Simulation summary

Compound, Symmetry, Method, Heat of formation [eV/atom]
Tl2CaTe2, R-3m, rev-vdW-DF2, -0.81
Pa₂CBr, "R3̄m, rhombohedral", r²SCAN+rVV10, -0.81
K₂BiSbTe₄, "R3̄m, rhombohedral", DFT-r2SCAN, -0.68
zirconium monogermanide, "Cmcm, orthorhombic", DFT-r2SCAN, -0.86
GdMnSc22Te12Se24, Pmm2, r²SCAN+rVV10, -1.71
Cu₂CdGe₃S₈, "C2, monoclinic", DFT-r2SCAN, -0.43
Hf₂In, "P6₃/mmc, hexagonal", DFT-r2SCAN, -0.17
Sr23ThHfTe7O48, P-1, r²SCANh, -2.65
NaGaSiO4, P63, DFT-r2SCAN, -2.52
Hf₂Sb, "I4/mmm, tetragonal", DFT-PBEsol, -0.49
Ge₆Si₆PoS₂₃, "P1, triclinic", r²SCANh, -0.55
InSe₃, "P1, triclinic", r²SCAN+rVV10, -0.36